Calculated properties

[PBE0-D3(BJ)] gaseous NBr2: N-Br internuclear separation (center-ligand) = 1.841 Å, q(N) of the central atom, IAO = -0.41 e, Bader charge of the central N atom = -0.42 e